r2SCAN with HSE06's shift gives amorphous HfTaO$_x$ (Hf:Ta = 57:43) (remark: a learned potential made the glass) a calculated optical band gap (Tauc) of 5.01 eV and a n at 633 nm of 2.069.
r2SCAN with HSE06's shift gives amorphous Ge35Te34Se31 (remark: a learned potential made the glass; this method failed a lab check: Tauc gap, between like materials) a calculated optical band gap (Tauc) of 0.699 eV.
r2SCAN with HSE06's shift gives amorphous Ge₀.₃As₀.₂₇Sb₀.₀₉Te₀.₃₄ (remark: a learned potential made the glass; this method failed a lab check: Tauc gap, between like materials) a calculated optical band gap (Tauc) of 0.605 eV.
r2SCAN with HSE06's shift predicts that amorphous Ge₀.₂Sb₀.₁₂Te₀.₆₈ (remark: a learned potential made the glass; this method failed a lab check: Tauc gap, between like materials) has a calculated optical band gap (Tauc) of 0.543 eV.
r2SCAN with HSE06's shift gives amorphous Ta₀.₈Hf₀.₁₃Sc₀.₀₇O₂.₃₆₅ (remark: a learned potential made the glass) a calculated optical band gap (Tauc) of 4.69 eV and a n at 633 nm of 2.095.
r2SCAN with HSE06's shift gives amorphous Hf₀.₆₇Ti₀.₂₃Al₀.₁O₁.₉₅ (remark: a learned potential made the glass) a calculated optical band gap (Tauc) of 4.30 eV and a n at 633 nm of 2.140.
r2SCAN with HSE06's shift predicts that amorphous HfSiAlOxNy (Hf:Si:Al = 69:25:6, O:N = 78:22) (remark: a learned potential made the glass) has a calculated optical band gap (Tauc) of 4.20 eV and a n at 633 nm of 2.100.
r2SCAN with HSE06's shift gives amorphous Zr₀.₇₂Sc₀.₂₂Al₀.₀₆O₁.₈₆ (remark: a learned potential made the glass) a calculated optical band gap (Tauc) of 5.04 eV and a n at 633 nm of 2.178.
r2SCAN with HSE06's shift gives amorphous Si₀.₇₈Zr₀.₂₂O₂ (remark: a learned potential made the glass) a calculated optical band gap (Tauc) of 5.81 eV and a n at 633 nm of 1.600.
r2SCAN with HSE06's shift predicts that amorphous SiBOxNy (Si:B = 70:30, O:N = 75:25) (remark: a learned potential made the glass) has a calculated optical band gap (Tauc) of 5.64 eV and a n at 633 nm of 1.589.
r2SCAN with HSE06's shift predicts that amorphous Hf₀.₆₁Al₀.₃₉O₁.₈₀₅ (remark: a learned potential made the glass) has a calculated optical band gap (Tauc) of 5.65 eV and a n at 633 nm of 1.964.
r2SCAN with HSE06's shift gives amorphous Ge42Sb20Te38 (remark: a learned potential made the glass; this method failed a lab check: Tauc gap, between like materials) a calculated optical band gap (Tauc) of 0.264 eV.
r2SCAN with HSE06's shift predicts that amorphous Hf₀.₇Te₀.₃O₂ (remark: a learned potential made the glass) has a calculated optical band gap (Tauc) of 4.01 eV and a n at 633 nm of 2.082.
r2SCAN with HSE06's shift predicts that amorphous Si25Ge20Sn13Te42 (remark: a learned potential made the glass; this method failed a lab check: Tauc gap, between like materials) has a calculated optical band gap (Tauc) of 0.716 eV.
r2SCAN with HSE06's shift gives amorphous Hf78Ti17Al5 oxide (remark: a learned potential made the glass) a calculated optical band gap (Tauc) of 4.37 eV and a n at 633 nm of 2.153.
r2SCAN with HSE06's shift predicts that amorphous Al39Hf33Zr28 oxynitride with 15% N (remark: a learned potential made the glass) has a calculated optical band gap (Tauc) of 4.32 eV and a n at 633 nm of 2.081.